Computed values

When SrCaPbTiO6 (I-4, #82) (under biaxial strain of -2.25% in the (001) plane) is calculated with hybrid DFT (HSE06), the calculated Eg (direct) is 3.203 eV.
When ordered In0.75Ga0.25Se (Pm, #6) ([100] axis strained uniaxially by -1.2%) is calculated with r2SCAN+D4, the effective mass of electrons is 0.12 m_e.